DFT results

When the elementary step (CH3)2NNH2* → N(CH3)2* + NH2* over Mo(110) in the presence of 1.7 preadsorbed C6H6 species per nm² (slab area 1.75 × 10⁻¹⁴ cm² per cell) is calculated with harmonic transition-state theory on RPBE//rev-vdW-DF2 (remark: any barrier to entering the layer is left out; may be too fast, as any rise to the separated fragments isn't counted), the log10 of the reaction probability per collision from the gas (300 °C, if the layer doesn't block it) is -6.5.
We ran r2SCAN+rVV10//rev-vdW-DF2 on HCN(ads) on Pt(111) (remark: the same calculation in rev-vdW-DF2 missed its lab check on binding energies) and found that its harmonic free energy of adsorption at 10 Pa (200 °C) is -0.15 eV, its harmonic free energy of adsorption at 10 Pa (300 °C) is 0.10 eV and its harmonic free energy of adsorption at 10 Pa (400 °C) is 0.34 eV.
When Ir on Zn's site in wurtzite ZnO (P63mc) (charge +1, spin 1, about Cs symmetry) is calculated with HSE06, the net spin on all the Ir atoms is 1.42 electrons, the net spin on all the O atoms is 0.52 electrons and the net spin on all the Zn atoms is 0.06 electrons.
We ran PBEsol on the band of the symmetric B-H stretch of BH2 bonded to two Si (one mode per cell) at the reacting site after the step BH3(g) → BH2* + H* (at neighbouring atoms of two dimers in one row (bare Si and bare Si)) on otherwise H-covered Si(001)-2×1 (2.4 nm² cell) (remark: the product may have lower forms) and found that its mean length of the stretching bonds is 1.211 Å.
When an O atom (bonded to 4 In; 2.25 Å from the defect) at interstitial H (charge +1; as a hydroxyl; nearest metals Zn at 2.5 Å, In at 2.6 Å, In at 2.7 Å, In at 2.9 Å and In at 3.1 Å) in amorphous indium zinc oxide with an atomic In:Zn ratio of 5:1 is calculated with r2SCAN (remark: such values missed their lab check; a learned potential made the glass), the quadrupole coupling C_Q of ¹⁷O is -2.38 MHz and the field-gradient asymmetry η is 0.40.
When randomly placed Co atoms on Cu sites in Cu (Fm-3m) (2.9 per 100 lattice sites, begun with parallel moments, atoms at rest, averaged over directions, two spin channels in parallel) is calculated with LDA + Kubo-Greenwood on PBEsol geometries (remark: spin mixing could raise it severalfold; functionals differ widely on it; a cell was relaxed with other moments than it ended with), the residual resistivity is 5.1 μΩ cm and the residual resistivity per defect concentration is 1.8 μΩ cm per % of sites.
When Zn at an Ti site in a-TiSi (mean across local environments, one per site) is calculated with PBEsol on r2SCAN geometries (remark: not checked against measurements; a learned potential made the glass; some hops differ from the host atom's; only 1 site gave a value; sites were chosen for an easy hop of the host's atom), the binding energy to a neighbouring Ti vacancy (positive if they attract) is -0.30 eV and the activation energy of the vacancy hop relative to Ti's own (barrier difference less binding) is -0.32 eV.
We ran HSE06 ΔSCF on r2SCAN geometries on a Zn atom (neighbours O at 1.92, 2.00 and 2.09 Å; H at 1.67 Å; nearest metal Zn at 2.87 Å; 1.67 Å from the defect) at an O vacancy holding two H (charge +2; as one H on metal and a hydroxyl; the missing O was bonded to 4 Zn; nearest metals Zn at 1.9 Å, Zn at 1.9 Å, Zn at 2.3 Å, Zn at 2.9 Å and Zn at 3.1 Å) in amorphous gallium zinc oxide with an atomic Ga:Zn ratio of 1:5 (remark: not checked against measurements; a learned potential made the glass; without the cell's charged background, about 0.2 eV higher per unit of positive charge) and found that its core-level Zn 2p binding-energy shift (relative to its element's mean in the defect-free film) is 1.02 eV.